Calculations on CdI2-type vanadium diiodide (-1.5% [1-100] uniaxial strain) with DD-RSH-CAM yield a largest spin moment on one atom of 2.846 μB.